Simulation summary

At the DFT (PBEsol) level, ordered Cd0.6Zn0.4S in I-4m2 shows an elastic constant C33 of 89.14 GPa, an elastic constant C44 of 31.39 GPa, a Poisson's ratio νH in the Hill approximation of 0.351, a longitudinal acoustic velocity (polycrystalline average) of 4.590 km s⁻¹, a transverse wave speed cT in a polycrystalline solid of 2.201 km s⁻¹ and an elastic-constant Debye temperature TD of 261.2 K.

At the HSE06 hybrid DFT level, ordered MoS0.5Te0.75Se0.75 in Pm shows a calculated electronic band gap of 1.0 eV.